Computed values

When the initial uptake of MoO2Cl2 after the inhibitor butylphosphonic acid (100 Pa; a layer with a one-molecule gap in each cell wherever it stays) on bare Cu(111) as against amorphous HfO2 with 6.7 × 10¹⁴ OH/cm² (10 Pa precursor partial pressure) is calculated with transition-state theory on optB88-vdW//r²SCAN+rVV10 (no better than guessing on published processes) (remark: r2SCAN+rVV10 missed its lab check on sticking probabilities; first steps on ideal surfaces, not a film's selectivity; one patch of a glass that a learned potential made; the limits are for a further step that takes 1 s or no time; this approach missed its lab check on selectivity; uptake on Cu(111) is rough; uptake on HfO2 is rough), the lower bound on the orders of magnitude by which uptake is faster on Cu(111) than on HfO2 at 250 °C is -9.4, the lower bound on the orders of magnitude by which uptake is faster on Cu(111) than on HfO2 at 400 °C is -10.7, the lower bound on the orders of magnitude by which uptake is faster on Cu(111) than on HfO2 at 550 °C is -11.2, the upper estimate of log10 of the uptake rate on Cu(111) relative to HfO2 at 250 °C is -2.7, the upper estimate of log10 of the uptake rate on Cu(111) relative to HfO2 at 400 °C is -1.9 and the upper estimate of log10 of the uptake rate on Cu(111) relative to HfO2 at 550 °C is -1.5.